{"compound": "MnSnIn₄S₈", "space_group": "R3m", "system": "neutral S interstitial, 28-atom cell", "method": "TM", "remark": "not the ground state", "N(E) within ~0.4 eV of EF [states/eV per atom]": 0.212, "spin polarization ratio near the Fermi energy [%]": -68.37, "M_tot per cell [Bohr magnetons]": 4.085, "maximum local spin moment [Bohr magnetons]": 2.468}
{"compound": "PdCuSn₂", "space_group": "P3̄m1", "system": "neutral antisite Sn on the Cu sublattice, 36-atom cell, from the pure elements", "method": "r2SCAN", "energy of formation [eV]": 1.16}
{"compound": "InGaAlN₃", "space_group": "P6₃mc", "system": "Ti substitutional on In, 1 in 8", "method": "N12", "remark": "doubtful: it includes the strain energy of another functional's geometry", "substitutional energy [eV]": -2.61}
{"compound": "Hf2NbMoC4", "space_group": "R3m", "system": "(11-20) surface, 6.4 Å film", "method": "PBEsol", "N(E) within ~0.2 eV of EF [states/eV per atom]": 0.440}